compound & symmetry & theory & result \\
\hline
CdGe$_{2}$O$_{5}$ & P$\bar{1}$ & DFT-r2SCAN & density 6.24 g/cc; decomposition energy ΔE$_{d}$ (compound minus competing phases) 7 meV atom⁻¹; cohesive energy (E$_{coh}$) 4.58 eV/atom \\
Bi$_{5}$TiSi$_{5}$BO$_{21}$ & P1 & B3LYP & mean atomic volume 13.3 Å³/atom \\
Sr$_{2}$La$_{2}$As$_{3}$ & R$\bar{3}$m & r²SCAN+rVV10 & density 4.67 g/cc; decomposition energy ΔE$_{d}$ (compound minus competing phases) 60 meV atom⁻¹; cohesive energy (E$_{coh}$) 4.56 eV/atom; density of states at the Fermi level 0.12 per eV per atom \\
Fe$_{4}$AlSi & P3m1 & DFT-r2SCAN & mean atomic volume 11.6 Å³/atom \\